Compound & Symmetry & System & Method & Remark & Result \\
\hline
3R-indium monoselenide & - & Mn interstitial & DFT-HSE06 & a lower state may be missing; a further charge may be stable; this method missed its lab check & most positive stable charge state 2 e; lowest stable charge state 0.00 e \\
Al$_{3}$YN$_{4}$ & Cm & Br-for-N substitution, ordered alloy, Wyckoff position 2a, coordinated by 4 Al at an average distance of 2.02 Å & r2SCAN with HSE06 band edges & a further charge may be stable; a lower state may be missing & most positive stable charge state 2 e; lowest stable charge state 1 e \\
Bi$_{3}$SbTe$_{6}$ & R-3m & N interstitial, ordered phase of the alloy & DD-RSH-CAM & a lower state may be missing; a further charge may be stable; this method missed its lab check & most positive stable charge state 0.00 e; lowest stable charge state -1 e \\
rhombohedral aluminum fluoride & - & Er-for-Al substitution & r2SCAN with HSE06 band edges & - & most positive stable charge state 1 e; lowest stable charge state 0.00 e \\
AlGaSb$_{2}$ & P-4m2 & Ge-for-Sb substitution, ordered phase of the alloy & r2SCAN+rVV10 with HSE06 band edges & this method missed its lab check & most positive stable charge state 0.00 e; lowest stable charge state -1 e \\
orthorhombic perovskite lead zirconate & Pbam & N interstitial & DFT-HSE06 & a lower state may be missing; a further charge may be stable; this method missed its lab check & most positive stable charge state 5 e \\
Al$_{3}$InP$_{4}$ & P-43m & B interstitial, ordered phase of the alloy & r2SCAN with HSE06 band edges & a lower state may be missing & most positive stable charge state 3 e; lowest stable charge state -1 e \\
MgZnO2 & Pmc21 & Y on Zn's site, an ordered alloy & DFT-HSE06 & a further charge may be stable; this method missed its lab check & most positive stable charge state 1 e; lowest stable charge state 0.00 e \\
Zn$_{4}$SeS$_{3}$ & P-43m & Br-for-Se substitution, ordered phase of the alloy & r2SCAN with HSE06 band edges & this method missed its lab check & most positive stable charge state 1 e; lowest stable charge state 0.00 e \\
hexagonal cadmium sulfide & - & Sc-for-Cd substitution & DD-RSH-CAM & this method missed its lab check & most positive stable charge state 1 e; lowest stable charge state 0.00 e \\
Al$_{8}$SbAs$_{7}$ & F-43m & Br-for-As substitution, ordered alloy, 24g site, CN = 4 (Al), mean bond 2.47 Å & r2SCAN with HSE06 band edges & - & most positive stable charge state 2 e; lowest stable charge state 0.00 e \\
ScAl7N8 & Cm & interstitial P, an ordered alloy & DD-RSH-CAM & a lower state may be missing; the guest may have taken a host atom's site; this method missed its lab check & most positive stable charge state 5 e \\
tetragonal barium titanate & P4mm & Au-for-Ba substitution & r2SCAN with HSE06 band edges & the perfect host is probably unstable at 0 K; a further charge may be stable; this method missed its lab check & most positive stable charge state 1 e; lowest stable charge state -1 e \\
CdMg$_{3}$Te$_{4}$ & P-43m & H-for-Te substitution, ordered phase of the alloy & DFT-HSE06 & this method missed its lab check & most positive stable charge state 1 e; lowest stable charge state -1 e \\
MgZn7Se8 & F-43m & Mo on Mg's site, an ordered alloy & DD-RSH-CAM & - & most positive stable charge state 2 e; lowest stable charge state -1 e \\
ferroelectric lithium niobate & - & Sc-for-Li substitution & DD-RSH-CAM & a further charge may be stable & most positive stable charge state 2 e; lowest stable charge state 0.00 e \\
quartz-type germanium dioxide & - & Ar interstitial & r2SCAN with HSE06 band edges & the carriers may be the host's own; a lower state may be missing; the guest may have taken a host atom's site; a further charge may be stable & most positive stable charge state 2 e \\
hafnon (hafnium silicate) & - & Ce-for-Hf substitution & r2SCAN with HSE06 band edges & not checked against measurements & most positive stable charge state 0.00 e; lowest stable charge state -1 e \\
cubic strontium titanate & - & Au-for-Ti substitution & DFT-HSE06 & a further charge may be stable & most positive stable charge state 1 e; lowest stable charge state -3 e \\
AlGa$_{3}$P$_{4}$ & P-43m & Zn interstitial, ordered phase of the alloy & r2SCAN with HSE06 band edges & a further charge may be stable; a lower state may be missing & most positive stable charge state 2 e \\
rhombohedral lanthanum aluminate & - & Zn interstitial & DFT-HSE06 & a lower state may be missing; a further charge may be stable; this method missed its lab check & most positive stable charge state 2 e \\
H-adatom-decorated Sn_W in isolated 1L 2H-WS$_{2}$ & - & - & dielectric-dependent range-separated hybrid r2SCAN & - & maximum stable charge state 1 e; most negative stable charge state -1 e \\
HZO (HfZrO$_{4}$) & Cmmm & Ag interstitial & DD-RSH-CAM & a further charge may be stable; a lower state may be missing; the carriers may be the host's own; this method missed its lab check & most positive stable charge state 3 e; lowest stable charge state -1 e \\
InAlP2 & P-4m2 & Sr on In's site & r2SCAN with HSE06 band edges & a further charge may be stable; this method missed its lab check & most positive stable charge state 0.00 e; lowest stable charge state -1 e \\